Simulation summary

ScZrNi₂ (Fm-3m) was studied in GGA-PBEsol, where its elastic stiffness constant C44 equals 46.78 GPa, its Drude ħω_p (rms average over x, y and z) equals 5.111 eV, its ρ × λ (directional average) equals 8.458 10⁻¹⁶ Ω m², its Hill-averaged Poisson ratio equals 0.353, its polycrystalline longitudinal sound velocity equals 5.372 km s⁻¹ and its speed of sound (shear waves, polycrystal) equals 2.561 km s⁻¹. Within SevenNet-0 (machine-learned potential), Mg3Cu2Ag3 (P-62m) is found to have an elastic stiffness constant C44 of 22.52 GPa, a Hill-averaged Poisson ratio of 0.345, a polycrystalline longitudinal sound velocity of 4.022 km s⁻¹, a speed of sound (shear waves, polycrystal) of 1.958 km s⁻¹ and a Debye temperature from elastic constants of 253.6 K. Within PET-MAD-S 1.6 (machine-learned potential), In₆PSb₅ (P3m1) is found to have an elastic stiffness constant C44 of 16.42 GPa, a Hill-averaged Poisson ratio of 0.304, an empirical Vickers hardness estimate of 3.109 GPa, a polycrystalline longitudinal sound velocity of 3.639 km s⁻¹, a speed of sound (shear waves, polycrystal) of 1.933 km s⁻¹ and a Debye temperature from elastic constants of 199.8 K. Within MACE-MPA-0 (machine-learned potential), ordered Cd₀.₂Hg₀.₈Se (I-4) is found to have an elastic stiffness constant C44 of 20.24 GPa, a Hill-averaged Poisson ratio of 0.350, a polycrystalline longitudinal sound velocity of 2.840 km s⁻¹, a speed of sound (shear waves, polycrystal) of 1.363 km s⁻¹ and a Debye temperature from elastic constants of 145.3 K. Within MACE-MPA-0 (machine-learned potential), NbMoN (P31m) is found to have an elastic stiffness constant C44 of 72.45 GPa, a Hill-averaged Poisson ratio of 0.366, a polycrystalline longitudinal sound velocity of 6.427 km s⁻¹, a speed of sound (shear waves, polycrystal) of 2.955 km s⁻¹ and a Debye temperature from elastic constants of 422.1 K. IrNiCuAl (F-43m) was studied in GGA-PBEsol, where its elastic stiffness constant C44 equals 128.9 GPa and its Hill-averaged Poisson ratio equals 0.358. Ga₇NP₆ (I-4m2) was studied in PET-OMAD-S (machine-learned potential), where its elastic stiffness constant C44 equals 63.53 GPa, its Hill-averaged Poisson ratio equals 0.260, its empirical Vickers hardness estimate equals 7.491 GPa, its polycrystalline longitudinal sound velocity equals 5.911 km s⁻¹, its speed of sound (shear waves, polycrystal) equals 3.365 km s⁻¹ and its Debye temperature from elastic constants equals 420.1 K. CoPt₃ (I4/mmm) was studied in PET-OMat-S (machine-learned potential), where its elastic stiffness constant C44 equals 93.39 GPa, its Hill-averaged Poisson ratio equals 0.344, its polycrystalline longitudinal sound velocity equals 4.130 km s⁻¹, its speed of sound (shear waves, polycrystal) equals 2.013 km s⁻¹ and its Debye temperature from elastic constants equals 275.2 K.